Simulation summary

4H-SiC in P63mc, S on C's site next to Ti on Si's site, in its lowest form at each charge by DD-r2SCAN (remark: not checked against measurements) → V_rel (q = +2, EF = VBM) 13.3 Å³, defect relaxation volume in charge state +2 at EF = E_CBM 14.3 Å³, change in formation energy per unit tensile biaxial strain in the (001) plane for charge state +2 with the Fermi level at the valence band maximum -567 meV/%, dE_f/dε (uniaxial stress ∥ [100], tensile ε > 0, q = +2, EF = E_VBM) -226 meV/%
monoclinic HfO2, Al(Hf)–La(Hf), lowest-energy structure taken separately for each charge by r2SCAN meta-GGA (remark: not checked against measurements) → V_rel (q = -2, EF = VBM) 11.3 Å³, defect relaxation volume in charge state -2 at EF = E_CBM 9.6 Å³, change in formation energy per unit tensile biaxial strain in the (001) plane for charge state -2 with the Fermi level at the valence band maximum -125 meV/%, dE_f/dε (uniaxial stress ∥ [100], tensile ε > 0, q = -2, EF = E_VBM) -144 meV/%
monoclinic ZrO2, Cl(O)–Mg(Zr), lowest-energy structure taken separately for each charge by r2SCAN meta-GGA (remark: not checked against measurements) → V_rel (q = -1, EF = VBM) 7.8 Å³, defect relaxation volume in charge state -1 at EF = E_CBM 7.7 Å³, change in formation energy per unit tensile biaxial strain in the (001) plane for charge state -1 with the Fermi level at the valence band maximum -136 meV/%, dE_f/dε (uniaxial stress ∥ [100], tensile ε > 0, q = -1, EF = E_VBM) -73 meV/%
zinc-blende SiGe, Nb(Si), alloy with ordered site occupancies, energetically preferred defect structure taken separately for each charge by HSE06 hybrid DFT (remark: not checked against measurements) → relaxation volume in charge state 0 10.9 Å³, minimum dE_f/dε over defect orientations for biaxial tensile strain in the (001) plane, charge state 0 -90 meV/%, maximum dE_f/dε over defect orientations for biaxial tensile strain in the (001) plane, charge state 0 -45 meV/%, rate of change of the formation energy with uniaxial-stress tensile strain along [110], q = 0, lowest value over orientations -43 meV/%, dE_f/dε for uniaxial stress ∥ [110] (ε > 0 in tension, q = 0, max. over orientations) -22 meV/%
rutile GeO2 in P42/mnm, Sc(Ge), lowest-energy structure taken separately for each charge by HSEsol (remark: not checked against measurements) → relaxation volume in charge state 0 9.3 Å³
HfSiO4 in I41/amd, Si(Hf)–v(Hf), lowest-energy structure taken separately for each charge by r2SCAN meta-GGA (remark: not checked against measurements) → V_rel (q = -2, EF = VBM) 7.7 Å³, defect relaxation volume in charge state -2 at EF = E_CBM -0.2 Å³, change in formation energy per unit tensile biaxial strain in the (001) plane for charge state -2 with the Fermi level at the valence band maximum -16 meV/%, strain derivative of the defect formation energy for uniaxial stress along [100] (tensile strain positive), charge state -2, EF at the VBM, minimum over defect orientations -53 meV/%, max. dE_f/dε over orientations (uniaxial stress ∥ [100], tensile ε > 0, q = -2, EF = E_VBM) 38 meV/%
wurtzite GaN in P63mc, Si(Ga)–v(Ga), lowest-energy structure taken separately for each charge by DD-r2SCAN (remark: not checked against measurements) → V_rel (q = -2, EF = VBM) -2.2 Å³, defect relaxation volume in charge state -2 at EF = E_CBM -14.3 Å³, change in formation energy per unit tensile biaxial strain in the (001) plane for charge state -2 with the Fermi level at the valence band maximum 62 meV/%, strain derivative of the defect formation energy for uniaxial stress along [100] (tensile strain positive), charge state -2, EF at the VBM, minimum over defect orientations -4 meV/%, max. dE_f/dε over orientations (uniaxial stress ∥ [100], tensile ε > 0, q = -2, EF = E_VBM) 35 meV/%
zincite (ZnO), Pt(Zn), lowest-energy structure taken separately for each charge by DD-r2SCAN (remark: the spin is unsure; not checked against measurements) → V_rel (q = +2, EF = VBM) 12.6 Å³, defect relaxation volume in charge state +2 at EF = E_CBM 17.6 Å³, change in formation energy per unit tensile biaxial strain in the (001) plane for charge state +2 with the Fermi level at the valence band maximum -224 meV/%, dE_f/dε (uniaxial stress ∥ [100], tensile ε > 0, q = +2, EF = E_VBM) -61 meV/%
quartz (SiO2) in P3221, C(Si)–Ge(Si), lowest-energy structure taken separately for each charge by r2SCAN meta-GGA (remark: not checked against measurements) → relaxation volume in charge state 0 -24.8 Å³, biaxial strain coefficient of the formation energy, (001) plane, tensile strain positive, charge state q = 0 99 meV/%, rate of change of the formation energy with uniaxial-stress tensile strain along [100], q = 0, lowest value over orientations 7 meV/%, dE_f/dε for uniaxial stress ∥ [100] (ε > 0 in tension, q = 0, max. over orientations) 65 meV/%
NbSi2 in P6222, C(i)–v(Nb), in a hole beside the vacant site by r2SCAN meta-GGA → defect relaxation volume (243-site supercell) -0.7 Å³, shortest defect–Si distance 1.96 Å, separation between the C defect and the vacancy center 2.64 Å, Bader charge of the C defect atom -2.61 e
sinoite (Si2N2O), B(Si)–C(N), lowest-energy structure taken separately for each charge by DD-r2SCAN (remark: not checked against measurements) → relaxation volume in charge state 0 -9.6 Å³, biaxial strain coefficient of the formation energy, (001) plane, tensile strain positive, charge state q = 0 229 meV/%, strain derivative of the defect formation energy under uniaxial tension along [100], charge state 0 160 meV/%
beta-Si3N4 in P63/m, C on N's site next to C on N's site, in its lowest form at each charge by DD-r2SCAN (remark: the pair may not be bound; not checked against measurements) → V_rel (q = -2, EF = VBM) 7.6 Å³, defect relaxation volume in charge state -2 at EF = E_CBM 3.1 Å³, change in formation energy per unit tensile biaxial strain in the (001) plane for charge state -2 with the Fermi level at the valence band maximum -133 meV/%, strain derivative of the defect formation energy for uniaxial stress along [100] (tensile strain positive), charge state -2, EF at the VBM, minimum over defect orientations -107 meV/%, max. dE_f/dε over orientations (uniaxial stress ∥ [100], tensile ε > 0, q = -2, EF = E_VBM) 85 meV/%
Ni in Fm-3m, I(i), ferromagnetic, most stable site, I takes a site of Ni and pushes that atom out, I next to 12 Ni, host Ni displaced off the lattice sites by RPBE (remark: rough, from a coarse k-mesh) → trace of the relaxation volume tensor 32.3 Å³
cubic AlAs, Ca(i), ground-state configuration along the migration path by DFT (PBEsol) (remark: not checked against measurements) → V_rel (q = +2, EF = VBM) 22.1 Å³, defect relaxation volume in charge state +2 at EF = E_CBM 14.6 Å³
Al3Zr in I4/mmm, interstitial C next to a vacancy of Al, vacancy on the 4d Al site, in a hole beside the vacant site, D023 structure by r2SCAN meta-GGA → defect relaxation volume (200-site supercell) 8.3 Å³, shortest defect–Al distance 1.98 Å, separation between the C defect and the vacancy center 2.23 Å, Bader charge of the C defect atom -2.78 e
cubic Sc2O3 in Ia-3, interstitial N, in the lowest form on its migration path by HSE06 hybrid DFT (remark: a rival form or path lies close; not checked against measurements) → V_rel (q = +3, EF = VBM) 13.6 Å³, defect relaxation volume in charge state +3 at EF = E_CBM 17.6 Å³